Simulation summary

Formula & Space group & Case & Functional & Remark & Vacuum work function [eV] \\
\hline
VMo6(0001) & No. 166 & film thickness 6.3 Å & HSE06 & - & 3.9 \\
NbNi4P2 & P42/mnm & (001) surface, 3.5 Å film & PBEsol & - & 4.8 \\
CoPTe(010) & No. 14 & film thickness 8.7 Å & PBEsol & - & 4.8 \\
Rh2Si(100) & No. 62 & film thickness 8.0 Å & PBEsol & - & 4.6 \\
Fe2NiGa(100) & No. 139 & film thickness 5.2 Å & PBEsol & - & 4.6 \\
Ru2PtAg(11-20) & No. 160 & film thickness 6.8 Å & r2SCAN & - & 4.5 \\
BaAg2GaGe & - & (100)-oriented film, roughly 9 angstroms thick, using the ordered phase's crystallographic axes, outermost silver atoms replaced by gold & mTASK & - & 3.0 \\
Ba2CaCu2ZnO6 & P4/mmm & (101) surface, 7.3 Å film & EV93 & - & 3.2 \\
Ru2CoAl3(10-10) & No. 164 & film thickness 10.8 Å & HSE06 & - & 4.5 \\
NiAuIn4(101) & No. 123 & film thickness 14.6 Å & r2SCAN+rVV10 & - & 4.2 \\
IrCoAl2 & - & (110) film, about 10 Å thick, with Cu for the outermost Al & r2SCAN & doubtful & 4.9 \\
V5Mo2 & - & (100)-oriented film, approx. thickness: 9 Å, orientation: {332} (parent cubic basis) & HISS & - & 3.9 \\
Ti2Co7(001) & No. 69 & film thickness 5.8 Å & r2SCAN & doubtful & 4.7 \\
Sc2Pd2Sn(100) & No. 127 & film thickness 3.7 Å & r2SCAN+SOC & - & 4.1 \\
Sr3Al2Si2(010) & No. 71 & film thickness 7.1 Å & HSE06 & - & 3.3 \\
Zr4CSb2As & - & (11-20)-oriented film, ~7 Å thick & HSE03 & - & 4.0 \\